## ScAl3C3 (space group Pnma)
r2SCAN's bands and phonons, by Fröhlich's formula results
Fröhlich coupling α of the more strongly coupled carrier, with r2SCAN's phonons: 0.8